supported Zn_3 cluster on bare TiN(100), most favorable lying-down configuration by r2SCAN+rVV10 → shortest Zn-Zn bond length in the cluster 2.49 angstrom, d_min to surface N 2.18 angstrom, Σq_Bader over the cluster atoms -0.26 e, total Hirshfeld spin moment of the cluster 0.0 Bohr magnetons, adhesion energy relative to the free cluster frozen in its supported geometry (positive = bound) 1.94 eV
a 3-atom Zn cluster on Mo(110), with half a layer of O in threefold hollows (2×1), lowest flat-lying form by r2SCAN+rVV10 → shortest Zn-Zn bond length in the cluster 2.56 angstrom, d_min to surface O 2.53 angstrom, Σq_Bader over the cluster atoms 0.37 e, total Hirshfeld spin moment of the cluster 0.0 Bohr magnetons, adhesion energy relative to the free cluster frozen in its supported geometry (positive = bound) 4.00 eV